Calculated properties

Within TPSS, TaSi4C5 (space group Cm) (remark: doubtful: it includes the strain energy of another functional's geometry) is found to have a formation energy per atom of -0.2 eV atom⁻¹. Nb4As3P (space group P1) (P1 order with 38% unlike pairs) was studied in SevenNet-0 (machine-learned potential), where its formation energy per atom equals -0.7 eV atom⁻¹. Within r²SCAN, layered perovskite Sr2MoO4 (remark: doubtful: it includes the strain energy of another functional's geometry) is found to have a formation energy per atom of -2.8 eV atom⁻¹. Within PW91, HfGeSi2O8 (space group I-4m2) (remark: doubtful: it includes the strain energy of another functional's geometry) is found to have a formation energy per atom of -2.4 eV atom⁻¹. Within LDA, Sr2MnReBi4 (space group I-4m2) is found to have a formation energy per atom of -0.1 eV atom⁻¹. Within r2SCAN+rVV10, Ti3Zn5 (space group P4/mmm) (remark: doubtful: it includes the strain energy of another functional's geometry) is found to have a formation energy per atom of -0.2 eV atom⁻¹. Na3LiO2 (space group Pn-3m) was studied in r2SCAN+rVV10 (remark: doubtful: it includes the strain energy of another functional's geometry), where its formation energy per atom equals -1.5 eV atom⁻¹. Within r²SCAN, ScGa2AlSe6 (space group R3) (remark: doubtful: it includes the strain energy of another functional's geometry) is found to have a formation energy per atom of -0.9 eV atom⁻¹. CaMgSeTe (space group R3m) was studied in GGA-PBE, where its formation energy per atom equals -1.4 eV atom⁻¹. Within r2SCAN+rVV10, AlB5N4Sb2 (space group P3m1) is found to have a formation energy per atom of 0.4 eV atom⁻¹. Within r2SCAN+rVV10, GaAlAsSb (space group Pmm2) is found to have a formation energy per atom of -0.3 eV atom⁻¹. Within GGA-PBEsol, HfSn3S8 (space group R-3m) is found to have a formation energy per atom of -0.7 eV atom⁻¹. SnGe3C4 (space group P3m1) was studied in GGA-PBEsol, where its formation energy per atom equals 0.5 eV atom⁻¹. LaDyAl2O6 (space group R32) was studied in GGA-PBEsol, where its formation energy per atom equals -3.4 eV atom⁻¹. Within r2SCAN+rVV10, 4H-ZnSe (space group P63mc) (remark: doubtful: it includes the strain energy of another functional's geometry) is found to have a formation energy per atom of -0.8 eV atom⁻¹. In experiments on ZnSe (F-43m), the formation enthalpy is -163 kJ/mol (298 K). Within r2SCAN+D3(BJ), B2NAs (space group Cmm2) is found to have a formation energy per atom of 0.0 eV atom⁻¹. Within GGA-PBEsol, InScO3 (space group R32) is found to have a formation energy per atom of -2.7 eV atom⁻¹. A15 Nb3Si was studied in PET-OMat-S (machine-learned potential), where its formation energy per atom equals -0.4 eV atom⁻¹. Na2CdSiO4 (space group C2221) was studied in GGA-PBEsol, where its formation energy per atom equals -2.1 eV atom⁻¹. NbMoAl10 (space group R-3) was studied in MS2 (remark: doubtful: it includes the strain energy of another functional's geometry), where its formation energy per atom equals -0.3 eV atom⁻¹. Within r²SCAN, La2MnFeO6 (space group Fm-3m) (remark: doubtful: it includes the strain energy of another functional's geometry) is found to have a formation energy per atom of -2.9 eV atom⁻¹. Within SevenNet-l3i5 (machine-learned potential), MoReC2Te2 (space group P2/m) (remark: doubtful: it relaxed to a cell whose proportions differ from the given one's by over 8%) is found to have a formation energy per atom of 0.7 eV atom⁻¹. Zn4SiS6 (space group Cc) was studied in PW91 (remark: doubtful: it includes the strain energy of another functional's geometry), where its formation energy per atom equals -0.7 eV atom⁻¹. Within GGA-PBEsol, Pb2SeTe (space group C2/m) (C2/m ordered phase) is found to have a formation energy per atom of -0.4 eV atom⁻¹.